DFT results

| Compound | Space group | Functional | ρ [g/cm³] | ΔE vs. competing phases [meV/atom] | Crystal binding energy relative to isolated atoms [eV atom⁻¹] |
|---|---|---|---|---|---|
| GaHfO$_6$Sb | P2$_1$2$_1$2, no. 18 | r2SCAN+rVV10 | 7.81 | 25 | 5.80 |
| NbO$_4$Pd | Pnna, no. 52 | r2SCAN meta-GGA | 5.82 | 75 | 5.47 |